Computed values

| Formula | Symmetry | System | Method | Mean density of states in a window of roughly ±0.4 eV centred on EF [states/eV per atom] |
|---|---|---|---|---|
| hexagonal Ti2NAs | P63/mmc, hexagonal | - | r2SCAN meta-GGA | 0.355 |
| orthorhombic ZrAuGaSn | Pmmm, orthorhombic | Al_Ga center, 1 in 8 | r2SCAN meta-GGA | 0.401 |